Computed values

crystal & space group & functional & net magnetization [μB/atom] \\
\hline
tetragonal YMn2Ge2 & I4/mmm & DFT-r2SCAN & 1.49 \\